DFT results

r2SCAN+rVV10 gives SiH2I2/wz-ZnO(10-10), hydroxylated (terminal OH: 3.0 nm⁻², bridging OH: 3.0 nm⁻², H2O: 3.0 nm⁻²) (coverage 0.75 per nm², reacted: split into SiOH3I (with OH from the surface, unbound) and I (on Zn), 1 I-Si bond opened) (remark: not checked against measurements; other products may be lower) an energy of reactive adsorption from the gas phase, negative for exothermic adsorption of -2.06 eV. HSE06-D3//r2SCAN+rVV10 predicts that AsH3 on clean Si(100)-p(2×2) with buckled dimers (coverage 0.85 per nm², reacted: split into AsH2 (on Si) and H (on Si), 1 As-H bond opened) (remark: the same calculation in r2SCAN+rVV10 missed its lab check; other products may be lower) has an energy of reactive adsorption from the gas phase, negative for exothermic adsorption of -2.27 eV. r2SCAN+rVV10 predicts that hexafluoroacetylacetone (enol) adsorbed on bare θ-TaN(0001), ending in Ta (coverage 1.12 per nm², reacted: split into C5HO2F6 (on Ta) and H (on Ta), 1 O-H bond opened) (remark: this method missed its lab check; the surface is metastable, as it has a lower form; other products may be lower) has an energy of reactive adsorption from the gas phase, negative for exothermic adsorption of -7.35 eV. vdW-DF2 gives ClF3/(2×1)-O/Mo(110) with half a monolayer of threefold-site O (coverage 0.89 per nm², reacted: split into Cl (on Mo) and 3 × F (on Mo), 3 Cl-F bonds opened) (remark: not checked against measurements) an energy of reactive adsorption from the gas phase, negative for exothermic adsorption of -11.01 eV. r2SCAN+rVV10 gives MoCl5 on a (2×2)-O overlayer at hcp hollows on Ru(0001), θ_O = 1/4 ML (coverage 0.99 per nm², reacted: split into MoCl4 (on Ru) and Cl (on Ru), 1 Mo-Cl bond opened) (remark: not checked against measurements; other products may be lower) an energy of reactive adsorption from the gas phase, negative for exothermic adsorption of -5.03 eV. r2SCAN+rVV10 gives COS on clean W(110) (coverage 0.88 per nm², reacted: split into CO (on W) and S (on W), 1 S-C bond opened) (remark: this method missed its lab check; other products may be lower) an energy of reactive adsorption from the gas phase, negative for exothermic adsorption of -5.11 eV. ωB97M-V//r2SCAN+rVV10 gives ZnEt2 adsorbed on bare α-Al2O3(0001) (coverage 0.73 per nm², reacted: split into ZnC2H5 (on O) and C2H5 (on Al), 1 Zn-C bond opened) (remark: not checked against measurements; other products may be lower) an energy of reactive adsorption from the gas phase, negative for exothermic adsorption of -2.59 eV. vdW-DF2 gives SbI3 on clean Cu(111) (coverage 1.14 per nm², reacted: split into Sb (on Cu) and 3 × I (on Cu), 3 I-Sb bonds opened) (remark: the same calculation in r2SCAN+rVV10 missed its lab check) an energy of reactive adsorption from the gas phase, negative for exothermic adsorption of -2.79 eV. HSE06-D3//r2SCAN+rVV10 predicts that GeCl4 adsorbed on bare Ge(100), with buckled dimers (p(2×2)) (coverage 0.78 per nm², reacted: split into GeCl2 (on Ge) and 2 × Cl (on Ge), 2 Ge-Cl bonds opened) (remark: the same calculation in r2SCAN+rVV10 missed its lab check; other products may be lower) has an energy of reactive adsorption from the gas phase, negative for exothermic adsorption of -3.26 eV. rev-vdW-DF2 predicts that SiCl4 on clean Ag(111) (coverage 0.87 per nm², reacted: split into SiCl3 (on Ag) and Cl (on Ag), 1 Si-Cl bond opened) (remark: the same calculation in r2SCAN+rVV10 missed its lab check; other products may be lower) has an energy of reactive adsorption from the gas phase, negative for exothermic adsorption of -0.51 eV. RPBE-D3//r2SCAN+rVV10 gives COS adsorbed on the hydroxylated monoclinic HfO2 (-111) surface (2.3 terminal OH/nm² and 2.3 bridging OH/nm²) (coverage 0.76 per nm², reacted: CHSO2 (with OH from the surface, on Hf)) (remark: not checked against measurements; other products may be lower) an energy of reactive adsorption from the gas phase, negative for exothermic adsorption of -0.33 eV. vdW-DF2 predicts that HBr adsorbed on TiN(111) whose next N layer is made up entirely of O, with one H per three O, attached to O (coverage 1.08 per nm², reacted: split into Br (unbound) and H (on O), 1 Br-H bond opened) (remark: not checked against measurements; an idealized termination; other products may be lower) has an energy of reactive adsorption from the gas phase, negative for exothermic adsorption of -0.41 eV. vdW-DF2 predicts that AlCl3 adsorbed on bare RuAl(110) (coverage 1.00 per nm², reacted: split into AlCl2 (on Ru) and Cl (on Al and Ru), 1 Al-Cl bond opened) (remark: the same calculation in r2SCAN+rVV10 missed its lab check; counts from the monomer, though the vapour can be largely dimers; other products may be lower) has an energy of reactive adsorption from the gas phase, negative for exothermic adsorption of -1.44 eV. ωB97M-V//r2SCAN+rVV10 gives AlMe2Cl adsorbed on dried amorphous SiO2, with strained, exposed Si and 1.4 free OH per nm² (coverage 0.69 per nm², reacted: split into AlCH3Cl (on O) and CH3 (on Si), 1 Al-C bond opened) (remark: the same calculation in r2SCAN+rVV10 missed its lab check; one small patch, and a learned potential made the glass; counts from the monomer, though the vapour can be largely dimers; the surface is metastable, as it has a lower form; other products may be lower) an energy of reactive adsorption from the gas phase, negative for exothermic adsorption of -3.64 eV. rev-vdW-DF2 gives ClF3 on clean Ir(111) (coverage 0.98 per nm², reacted: split into Cl (on Ir) and 3 × F (on Ir), 3 Cl-F bonds opened) (remark: the same calculation in r2SCAN+rVV10 missed its lab check) an energy of reactive adsorption from the gas phase, negative for exothermic adsorption of -6.78 eV. RPBE-D3//r2SCAN+rVV10 gives HCl on clean β-Ga2O3(010) (coverage 0.73 per nm², reacted: split into Cl (on Ga) and H (on O), 1 Cl-H bond opened) (remark: not checked against measurements; the surface is metastable, as it has a lower form; other products may be lower) an energy of reactive adsorption from the gas phase, negative for exothermic adsorption of -2.75 eV. rev-vdW-DF2 predicts that H2 on clean Rh(111) (coverage 1.01 per nm², reacted: split into 2 × H (on Rh), 1 H-H bond opened) (remark: the same calculation in r2SCAN+rVV10 missed its lab check; other products may be lower) has an energy of reactive adsorption from the gas phase, negative for exothermic adsorption of -1.03 eV. ωB97M-V//r2SCAN+rVV10 predicts that H2O adsorbed on the clean m-ZrO2(-111) surface (coverage 0.75 per nm², reacted: split into OH (on Zr) and H (on O), 1 O-H bond opened) (remark: other products may be lower) has an energy of reactive adsorption from the gas phase, negative for exothermic adsorption of -1.55 eV. r2SCAN+rVV10 gives the MoO2Cl2 adsorption complex on OH-covered amorphous InGaZnO4, with 6.9 OH groups/nm² (coverage 0.86 per nm², reacted: split into MoO2Cl (on O) and Cl (on Ga), 1 Mo-Cl bond opened) (remark: not checked against measurements; one small patch, and a learned potential made the glass; the surface is metastable, as it has a lower form; other products may be lower) an energy of reactive adsorption from the gas phase, negative for exothermic adsorption of -2.18 eV. RPBE-D3//r2SCAN+rVV10 predicts that HCl on the clean rutile GeO2(110) surface (coverage 0.93 per nm², reacted: split into Cl (on Ge) and H (on O), 1 Cl-H bond opened) (remark: not checked against measurements; depends on the slab's thickness) has an energy of reactive adsorption from the gas phase, negative for exothermic adsorption of -1.48 eV. ωB97M-V//r2SCAN+rVV10 predicts that CHF3 on clean β-Si3N4(0001) (coverage 0.67 per nm², reacted: split into CHF (on N) and 2 × F (on Si), 2 C-F bonds opened) (remark: not checked against measurements; the surface is metastable, as it has a lower form; other products may be lower) has an energy of reactive adsorption from the gas phase, negative for exothermic adsorption of -5.31 eV. r2SCAN+rVV10 predicts that SiMe3Cl adsorbed on fluorinated bixbyite Y2O3(111), with 3.1 bridging F per nm² (coverage 0.52 per nm², reacted: split into SiC3H9 (on O) and Cl (on Y), 1 Si-Cl bond opened) (remark: not checked against measurements; other products may be lower) has an energy of reactive adsorption from the gas phase, negative for exothermic adsorption of -2.12 eV. r2SCAN+rVV10 gives GaMe3 adsorbed on bare InP(110) (coverage 0.68 per nm², reacted: split into GaC2H6 (on P) and CH3 (on In), 1 Ga-C bond opened) (remark: this method missed its lab check; other products may be lower) an energy of reactive adsorption from the gas phase, negative for exothermic adsorption of -1.37 eV. HSE06-D3//r2SCAN+rVV10 gives HBr on hydroxylated rutile SnO2(110) (4.7 terminal OH, 4.7 bridging OH per nm²) (coverage 0.78 per nm², reacted: split into Br (unbound) and H (on O), 1 Br-H bond opened) (remark: not checked against measurements; depends on the slab's thickness; other products may be lower) an energy of reactive adsorption from the gas phase, negative for exothermic adsorption of -1.00 eV. HSE06-D3//r2SCAN+rVV10 gives WF6 on clean AlN(10-10) (coverage 1.08 per nm², reacted: split into WF4 (on Al and N) and 2 × F (on Al), 2 W-F bonds opened) (remark: not checked against measurements; other products may be lower) an energy of reactive adsorption from the gas phase, negative for exothermic adsorption of -7.06 eV. optB88-vdW gives Si2H6 adsorbed on a bare TiSi2 (C54) (001) slab (coverage 0.64 per nm², reacted: split into 2 × SiH3 (on Si and Ti), 1 Si-Si bond opened) (remark: not checked against measurements; the thin slab distorts; the surface is metastable, as it has a lower form; other products may be lower) an energy of reactive adsorption from the gas phase, negative for exothermic adsorption of -1.99 eV. rev-vdW-DF2//r2SCAN+rVV10 predicts that Cl2 over hydroxylated h-La2O3(0001) (hexagonal, 10.0 OH per nm²) (coverage 0.83 per nm², reacted: split into 2 × Cl (on La), 1 Cl-Cl bond opened) (remark: not checked against measurements; one of several forms of this termination; the surface is metastable, as it has a lower form; other products may be lower) has an energy of reactive adsorption from the gas phase, negative for exothermic adsorption of -1.83 eV. r2SCAN+rVV10 gives SiMe3(NMe2) adsorbed on bare GaN(10-10) (coverage 1.01 per nm², reacted: split into SiC4H12N (on Ga and N) and CH3 (on Ga), 1 Si-C bond opened) (remark: not checked against measurements; other products may be lower) an energy of reactive adsorption from the gas phase, negative for exothermic adsorption of -3.62 eV. ωB97M-V//r2SCAN+rVV10 gives HCl adsorbed on amorphous Ta2O5 with 4.7 OH per nm² (coverage 0.79 per nm², reacted: split into Cl (on Ta) and H (on O), 1 Cl-H bond opened) (remark: not checked against measurements; one small patch, and a learned potential made the glass; the surface is metastable, as it has a lower form; other products may be lower) an energy of reactive adsorption from the gas phase, negative for exothermic adsorption of -1.36 eV. ωB97M-V//r2SCAN+rVV10 gives atomic F adsorbed on 4H-SiC(0001), with one H on each top Si atom (coverage 1.02 per nm², reacted: on 1 Si, H came loose from the slab, and in the surface 1 Si-H bond opened) (remark: not checked against measurements; other products may be lower) an energy of reactive adsorption from the gas phase, negative for exothermic adsorption of -2.64 eV. HSE06-D3//r2SCAN+rVV10 predicts that acetylacetone (enol) adsorbed on hydroxylated bixbyite In2O3(111), with 3.4 bridging OH per nm² (coverage 0.56 per nm², reacted: split into C5H7O2 (on In) and H (on O), 1 O-H bond opened) (remark: not checked against measurements; other products may be lower) has an energy of reactive adsorption from the gas phase, negative for exothermic adsorption of -1.82 eV.